{"formula": "SnTe (110) [Fm-3m]/CdZnTe2 (100) [P-4m2] [zincblende (110)]", "xc": "r2SCAN+rVV10", "interfacial work of separation [J m⁻²]": 0.61, "shortest interatomic distance across the interface [Å]": 2.89, "interfacial dipole [eV]": -0.05}